Computed values

CdS2Zn [Cm, no. 8], neutral vacant S site (VS) (site 2 of 4), 32-atom cell; r2SCAN; mean outward shift of the defect site's first shell of neighbours -0.287 Å; largest shift of a host atom 0.588 Å